First-principles data

- interstitial H near the interface of HfO2 on Si(001), 0.7 Å into the amorphous HfO2 from interface 1, the upper (001) face of Si against HfO2, bonded to 1 O at charge +1, bonded to 1 Hf + 1 Si at charge -1: DFT-HSE06 (remark: one site in one model; a metastable level; its rebonding leaves an atom further out short of a bond; this method missed its lab check; includes rebonding) energy level above the valence band of silicon for a vertical change of charge state from 0 to -1 1.03 eV, E(q = -1, geometry of q = 0) − E(q = -1, relaxed geometry) 0.99 eV, ΔQ = (Σ m_i ΔR_i²)^½ between charge states 0 and -1 8.4 amu^½ Å
- Sb-for-Si substitution near the Si4O5N2/Si(001) interface, a-Si4O5N2 side, 1.2 Å from interface 2, local coordination 1 N + 3 O: DFT-HSE06 (remark: one site in one model; not converged with the cell's size; this method missed its lab check) energy level above the valence band of silicon for a vertical change of charge state from +1 to 0 1.21 eV, E(q = 0, geometry of q = +1) − E(q = 0, relaxed geometry) 0.36 eV, energy level above the valence band of silicon for a vertical change of charge state from 0 to +1 0.35 eV, E(q = +1, geometry of q = 0) − E(q = +1, relaxed geometry) 0.50 eV, ΔQ = (Σ m_i ΔR_i²)^½ between charge states +1 and 0 3.6 amu^½ Å